At the HSE06 level, CdSr4S5 (I4/mmm) shows a formation energy from the elements of -1.96 eV per atom.
At the AM05 level, zirconium monogermanide (Fm-3m) shows a formation energy from the elements of -0.80 eV per atom.
At the PBEsol level, LiPdBa2 (R3m) shows a formation energy from the elements of -0.28 eV per atom.
At the r2SCAN+rVV10 level, ordered Ta0.75Nb0.25AsS (Pm) shows a formation energy from the elements of -0.68 eV per atom.
At the RPA@r2SCAN level, TiSiC2 (Pmc21) shows a formation energy from the elements of -0.15 eV per atom.
At the optB88-vdW level, ordered Sn0.75Ge0.25O2 (Immm) shows a formation energy from the elements of -1.84 eV per atom.
According to SevenNet-l3i5 (machine-learned potential), Ni3W (P63/mmc) has a formation energy from the elements of -0.11 eV per atom.
At the LDA level, TaLuN2O (Fmm2) shows a formation energy from the elements of -2.17 eV per atom.
At the r2SCAN level, ordered Mg0.4Cd0.6Se0.6S0.4 (Cm) shows a formation energy from the elements of -1.08 eV per atom.
At the mBEEF level, CaSr5O6 (C2/m) shows a formation energy from the elements of -3.01 eV per atom.
At the N12 level, AgZn3Ca8 (P422) shows a formation energy from the elements of -0.09 eV per atom.
According to HSE06, ordered Hg0.25Zn0.75S0.75Se0.25 (R3m) has a formation energy from the elements of -0.75 eV per atom.
According to LDA, ordered Cs0.25K0.25Rb0.5MgSb (I4mm) has a formation energy from the elements of -0.68 eV per atom.
According to r2SCAN, GaIn5P5As (P3m1) has a formation energy from the elements of -0.37 eV per atom.
According to mBEEF, RbScGeBr6 (P312) has a formation energy from the elements of -1.60 eV per atom.
At the PBEsol level, RhCoLa (Imma) (remark: not the ground state) shows a formation energy from the elements of -0.38 eV per atom.
According to PBEsol, AlLaSeS (Pm) has a formation energy from the elements of -1.42 eV per atom.
At the RPA@PBEsol level, In2Ni2Co (P3m1) (remark: doubtful: it includes the strain energy of another functional's geometry) shows a formation energy from the elements of 0.08 eV per atom.
According to HSE06, ordered SrPtSi1.5Ge1.5 (C2) has a formation energy from the elements of -0.68 eV per atom.
According to PBEsol, ordered Ta0.5Nb0.5As0.25P0.75 (Cm) has a formation energy from the elements of -0.97 eV per atom.
At the SCAN+rVV10 level, NaKF2 (R-3m) shows a formation energy from the elements of -2.96 eV per atom.
At the MACE-MPA-0 (machine-learned potential) level, MoZr5 (C2/m) shows a formation energy from the elements of 0.01 eV per atom.
At the HSE06 level, Y2Co3Ge (R-3m) shows a formation energy from the elements of -0.04 eV per atom.
At the r2SCAN level, NiTiSb (P4/nmm) shows a formation energy from the elements of -0.46 eV per atom.
According to SevenNet-l3i5 (machine-learned potential), Na2SnZrS4 (P2/m) has a formation energy from the elements of -1.15 eV per atom.
At the rev-vdW-DF2 level, InB3P2As2 (P3m1) shows a formation energy from the elements of -0.11 eV per atom.
At the PBEsol level, PtLuGe3 (I4mm) shows a formation energy from the elements of -0.49 eV per atom.
At the TM level, ZrSn2S3Se3 (P3m1) (remark: doubtful: it includes the strain energy of another functional's geometry) shows a formation energy from the elements of -0.84 eV per atom.
At the LDA level, Hg3PI3 (Pm) (remark: doubtful: it includes the strain energy of another functional's geometry) shows a formation energy from the elements of -0.37 eV per atom.
According to N12, HfSeTe (C2/m) (remark: doubtful: it includes the strain energy of another functional's geometry) has a formation energy from the elements of -1.00 eV per atom.
At the PET-MAD-S 1.6 (machine-learned potential) level, Ir2SrAs2 (I4/mmm) shows a formation energy from the elements of -0.70 eV per atom.
At the HSE06 level, Pt3Zr3GeSi2 (Imm2) shows a formation energy from the elements of -1.22 eV per atom.